DFT results

## tetragonal Li<sub>2</sub>FeCoAs<sub>2</sub> (P-4m2, tetragonal)
DFT (r2SCAN) results
energy of formation: -0.47 eV per atom